reaction Ti(CH3CH(CH2)CH3)CpCl2* → TiCpCl2* + CH3CH(CH2)CH3* on Al-terminated γ-TiAl(110) / rev-vdW-DF2 (remark: a lower path, on which other bonds change too, may exist) / d$_{TS}$(Ti-C), breaking bond 4.13 Å / TS imaginary mode frequency with a frozen slab (absolute value) 41 1/cm / net charge on the adsorbate at the saddle point (Bader partitioning) -1.59 e / zero-point vibrational energy correction to the forward reaction barrier -0.03 eV